Formula & Symmetry & Case & Functional & Remark & Result \\
\hline
O6 Pb2 Sn1 Ti1 & I4mm, No. 107 & - & SevenNet-0 (machine-learned potential) & without LO-TO splitting & highest zone-center phonon frequency 747 cm-1 \\
SnSi2N4 & Imma & - & PET-MAD-S 1.6+D3(BJ) (machine-learned potential) & without LO-TO splitting & highest zone-center phonon frequency 900 cm-1 \\
Br8 Ni1 Zn3 & - & freestanding sheet & r2SCAN & - & electron affinity 5.05 eV \\
K2 O6 Ta1 V1 & Fm-3m, No. 225 & - & GW (G0W0@PBEsol) & - & calculated band gap 1.50 eV \\